DFT results

NaBaP3O9 [P212121] by r2SCAN => rms atomic displacement of sodium per Cartesian direction at 298 K 0.129 Å, rms atomic displacement of barium per Cartesian direction at 298 K 0.100 Å, rms atomic displacement of phosphorus per Cartesian direction at 298 K 0.093 Å, rms atomic displacement of oxygen per Cartesian direction at 298 K 0.115 Å
HgNa₄P₂ [R3̄m, no. 166] by r²SCAN+rVV10 => rms atomic displacement of sodium per Cartesian direction at 298 K 0.154 Å, rms atomic displacement of mercury per Cartesian direction at 298 K 0.132 Å, rms atomic displacement of phosphorus per Cartesian direction at 298 K 0.122 Å
Hf₂PdRuSb₂ [I4̄2d, no. 122] by r2SCAN => rms atomic displacement of hafnium per Cartesian direction at 298 K 0.064 Å, rms atomic displacement of ruthenium per Cartesian direction at 298 K 0.062 Å, rms atomic displacement of palladium per Cartesian direction at 298 K 0.068 Å, rms atomic displacement of antimony per Cartesian direction at 298 K 0.065 Å
AgNbS₃ [Cmcm, no. 63] by r2SCAN => rms atomic displacement of silver per Cartesian direction at 298 K 0.188 Å, rms atomic displacement of niobium per Cartesian direction at 298 K 0.067 Å, rms atomic displacement of sulfur per Cartesian direction at 298 K 0.080 Å